## SiH2(NEt2)2 adsorbed on amorphous Si3N4 with 4.3 NH2 and 4.3 NH per nm², undissociated, 0.43 molecules/nm²
r2SCAN+rVV10 results
remark: one small patch, and a learned potential made the glass; the surface is metastable, as it has a lower form
deformation energy of the surface: 0.04 eV
deformation energy of the adsorbate: 0.12 eV
interaction energy of the deformed adsorbate and surface: -1.06 eV
nonlocal dispersion term of the adsorption energy: -0.65 eV

## F2 on amorphous SiO2 with 4.1 OH/nm², undissociated, 0.69 molecules/nm²
r2SCAN+rVV10 results
remark: one small patch, and a learned potential made the glass; the surface is metastable, as it has a lower form; at best metastable, as a reacted form is lower in r2SCAN+rVV10
deformation energy of the surface: 0.11 eV
deformation energy of the adsorbate: 0.22 eV
interaction energy of the deformed adsorbate and surface: -0.66 eV
nonlocal dispersion term of the adsorption energy: -0.09 eV
zero-point energy change on adsorption: 0.03 eV
highest harmonic wavenumber of the adsorbate: 646 cm-1

## SiH2I2 on Ir(111) bearing a (2×2) quarter layer of O at fcc sites, undissociated, 0.98 molecules/nm²
r2SCAN+rVV10 results
remark: at best metastable, as a reacted form is lower in r2SCAN+rVV10
deformation energy of the surface: 0.32 eV
deformation energy of the adsorbate: 1.41 eV
interaction energy of the deformed adsorbate and surface: -3.12 eV
nonlocal dispersion term of the adsorption energy: -0.55 eV
zero-point energy change on adsorption: 0.02 eV
highest harmonic wavenumber of the adsorbate: 2239 cm-1

## atomic F on bare a-HfO2, coverage of 0.84 nm⁻²
r2SCAN+rVV10 results
remark: one small patch, and a learned potential made the glass
deformation energy of the surface: 2.22 eV
interaction energy of the deformed adsorbate and surface: -5.63 eV
nonlocal dispersion term of the adsorption energy: -0.08 eV
zero-point energy change on adsorption: 0.06 eV
highest harmonic wavenumber of the adsorbate: 587 cm-1

## MoO2Cl2 adsorbed on F-terminated Si(100)-(2×1) with one F per dimer atom, undissociated, 0.85 molecules/nm²
r2SCAN+rVV10 results
remark: a bond of the surface opens
deformation energy of the surface: 1.67 eV
deformation energy of the adsorbate: 1.91 eV
interaction energy of the deformed adsorbate and surface: -4.43 eV
nonlocal dispersion term of the adsorption energy: -0.41 eV
zero-point energy change on adsorption: 0.02 eV
highest harmonic wavenumber of the adsorbate: 1035 cm-1

## TaCl5 adsorbed on the clean Si-Co-Si-terminated CoSi2(111) surface, undissociated, 0.91 molecules/nm²
r2SCAN+rVV10 results
remark: at best metastable, as a reacted form is lower in r2SCAN+rVV10
deformation energy of the surface: 0.33 eV
deformation energy of the adsorbate: 2.84 eV
interaction energy of the deformed adsorbate and surface: -4.68 eV
nonlocal dispersion term of the adsorption energy: -0.68 eV
zero-point energy change on adsorption: 0.01 eV
highest harmonic wavenumber of the adsorbate: 411 cm-1

## AlMe3 adsorbed on bare monoclinic WO3(001), undissociated, 0.92 molecules/nm²
r2SCAN+rVV10 results
remark: the gap nearly closes, so it's sensitive to the cell and method; at best metastable, as a reacted form is lower in r2SCAN+rVV10
deformation energy of the surface: 0.25 eV
deformation energy of the adsorbate: 0.29 eV
interaction energy of the deformed adsorbate and surface: -1.82 eV
nonlocal dispersion term of the adsorption energy: -0.41 eV

## W(NtBu)2(NMe2)2 adsorbed on bare Co(0001), undissociated, 0.68 molecules/nm²
r2SCAN+rVV10 results
remark: the program warned about an electronic state
deformation energy of the surface: 0.87 eV
deformation energy of the adsorbate: 1.48 eV
interaction energy of the deformed adsorbate and surface: -4.95 eV
nonlocal dispersion term of the adsorption energy: -1.45 eV

## S atom adsorbed on the clean W(110) surface, coverage of 0.88 nm⁻²
r2SCAN+rVV10 results
deformation energy of the surface: 0.17 eV
interaction energy of the deformed adsorbate and surface: -6.76 eV
nonlocal dispersion term of the adsorption energy: -0.21 eV
zero-point energy change on adsorption: 0.04 eV
highest harmonic wavenumber of the adsorbate: 359 cm-1

## CO adsorption on AlN(0001) covered by NH2 on 0.75 and NH3 on 0.25 of the top Al atoms, undissociated, 1.00 molecules/nm²
r2SCAN+rVV10 results
remark: the slab has an unscreened polarization field
deformation energy of the surface: 0.00 eV
deformation energy of the adsorbate: 0.00 eV
interaction energy of the deformed adsorbate and surface: -0.14 eV
nonlocal dispersion term of the adsorption energy: -0.08 eV
zero-point energy change on adsorption: 0.02 eV
highest harmonic wavenumber of the adsorbate: 2177 cm-1

## HCOOH on Mo(110) with one threefold-hollow O per two surface Mo atoms in a (2×1) arrangement, undissociated, 0.89 molecules/nm²
r2SCAN+rVV10 results
remark: at best metastable, as a reacted form is lower in r2SCAN+rVV10
deformation energy of the surface: 0.15 eV
deformation energy of the adsorbate: 0.36 eV
interaction energy of the deformed adsorbate and surface: -1.76 eV
nonlocal dispersion term of the adsorption energy: -0.28 eV
zero-point energy change on adsorption: 0.01 eV
highest harmonic wavenumber of the adsorbate: 3113 cm-1

## CF3/H/Si0.5Ge0.5(100)-(2×1) with 1 ML H, i.e. one H per surface dimer atom, undissociated, 0.82 molecules/nm²
r2SCAN+rVV10 results
remark: one random arrangement of the alloy; at best metastable, as a reacted form is lower in r2SCAN+rVV10; a bond of the surface opens
deformation energy of the surface: 2.41 eV
deformation energy of the adsorbate: 0.23 eV
interaction energy of the deformed adsorbate and surface: -3.64 eV
nonlocal dispersion term of the adsorption energy: -0.19 eV
zero-point energy change on adsorption: 0.04 eV
highest harmonic wavenumber of the adsorbate: 1152 cm-1